α-SnO, +3.6% biaxial strain in the (001) plane | PBE+D3(BJ) | out-of-plane strain ε_⊥ for the (001) orientation -2.672 %
tetragonal ordered Hf0.5Ti0.5O2 (No. 109), +0.75% biaxial strain in the (001) plane | GGA-PBEsol | out-of-plane strain ε_⊥ for the (001) orientation -0.465 %
tetragonal Sr2HfZrO6 (No. 87), -1% biaxial strain in the (001) plane | GGA-PBE | out-of-plane strain ε_⊥ for the (001) orientation 0.537 %
tetragonal Ta5Ge3 (No. 140), +1.2% biaxial strain in the (001) plane | GGA-PBEsol | out-of-plane strain ε_⊥ for the (001) orientation -1.004 %